DFT results

The reaction O-H* + Hf(NMe2)4 → O-Hf(NMe2)3* + HNMe2 (Hf(NMe2)4 = tetrakis(dimethylamido)hafnium) at a full inhibitor layer of 2,2,6,6-tetramethyl-3,5-heptanedione (enol) (bound by Hthd + OH* → C11H19O2* + H2O; 1.4 per nm²), less one molecule per cell, on amorphous SiO2 with 4.1 OH/nm² (surface cell area 1.45 nm², p = 10 Pa) was studied in transition-state theory on rev-vdW-DF2//r2SCAN+rVV10 (remark: not checked against measurements; from a constrained structure, not a true saddle; one patch of a glass that a learned potential made; other bonds change too; the slab has a lower form; with estimated vibrations), where its log10(net TOF / s⁻¹) at 150 °C, without competing reactions equals 3.6, its log10(net TOF / s⁻¹) at 250 °C, without competing reactions equals 2.0 and its log10(net TOF / s⁻¹) at 350 °C, without competing reactions equals 0.8.